First-principles data

crystal, space group, system, theory, remark, result
Ag2Al2SSe3, #5, -, r2SCAN, without LO-TO splitting, highest zone-center phonon frequency 420 cm⁻¹
CoHfF6 (cobalt hafnium fluoride), #148, -, r²SCAN+U, -, mean on site force constant (Co) 208 N/m; mean on site force constant (Hf) 495 N/m; mean on site force constant (F) 130 N/m
Sc4Bi3Te (scandium bismuth telluride), #65, -, r2SCAN, -, plasma energy (a) 3.2 eV; plasma energy (b) 3.2 eV; plasma energy (c) 3.2 eV
CaHPO3·H2O, #14, -, r²SCAN+rVV10, -, percent change of axes for 1 percent of volume (a) 0.65; percent change of axes for 1 percent of volume (b) 0.25; percent change of axes for 1 percent of volume (c) 0.14
Pb3TiO5 (lead titanium oxide), #4, electrons, r²SCAN + SOC, -, Seebeck coefficient at 900 K (doping 1e+18 per cm³) -730 μV/K; Seebeck coefficient at 900 K (doping 1e+19 per cm³) -531 μV/K; Seebeck coefficient at 900 K (doping 1e+20 per cm³) -334 μV/K; Seebeck coefficient at 900 K (doping 1e+21 per cm³) -140 μV/K
TiSnO4 (titanium tin oxide), #8, at 600 K, r2SCAN, -, cubic forces at classical thermal displacements percent of harmonic 20; four phonon percent of heat carrying phonons scattering 12; tunnelling percent of conductivity 22
MgSe (magnesium selenide), #176, -, r²SCAN+rVV10, -, mean phonon frequency (Mg) 248 cm-1; mean phonon frequency (Se) 130 cm-1
Hg3BeTe4 (mercury beryllium telluride), #215, -, r²SCAN+rVV10, -, highest phonon frequency 407 cm-1; highest longitudinal phonon frequency at gamma 404 cm-1; mean phonon frequency 126 cm-1; Debye temperature of the mean phonon frequency 242 K; widest phonon gap 231 cm-1; zero point energy 23.5 meV/atom
Ir2Si (iridium silicide), #62, -, PBEsol + SOC, -, phonon energy below which half of the resistivity at 77 K lies 13 meV
Ga2Te2S, Imm2, holes, HSE06 + SOC, -, highest power factor over relaxation time (300 K) 8.7 ×10¹⁰ W/(m K² s); highest power factor over relaxation time (600 K) 31 ×10¹⁰ W/(m K² s); highest power factor over relaxation time (900 K) 56 ×10¹⁰ W/(m K² s)
intermetallic Zr6GaBi2, #189, -, r2SCAN, -, plasma energy (a) 1.3 eV; plasma energy (c) 2.6 eV
Ca6Se5Te, #12, -, r²SCAN and r²SCAN+rVV10, -, electronic permittivity 5.27; ionic permittivity 5.85; refractive index 2.30; birefringence 0.001; reflectance below the gap 0.155; electronic polarisability 45.1 Å³ per formula unit
MgPd5P (magnesium palladium phosphide), #123, -, r2SCAN, -, electron phonon coupling lambda 0.18; three lowest branches share of lambda 32 %; superconducting temperature 0.00 K; superconducting temperature anisotropic 0.00 K; Sommerfeld coefficient with phonon enhancement 4.9 mJ/(K² mol of formula units); states of both spins at Fermi level 0.25 per eV per atom
SrCaYBiO6, P-1, at 300 K, r2SCAN, -, frequency below which heat is carried in 100 nm grains (50%) 61 cm-1; frequency below which heat is carried in 100 nm grains (90%) 250 cm-1
Hg3AsS4Cl, P63mc, -, r²SCAN + SOC, -, undoped Seebeck coefficient with scattering by density of states (900 K) -963 μV/K
Mg2N4SiSn, #121, at 600 K, r2SCAN, -, lattice thermal conductivity 21 W/(m K); isotopically pure lattice thermal conductivity 23 W/(m K); lattice thermal conductivity in 100 nm grains 12 W/(m K); lattice thermal diffusivity 7.0 mm²/s; isochoric heat capacity 3.05 MJ/(m³ K); heat capacity weighted anharmonic linewidth percent of frequency 0.86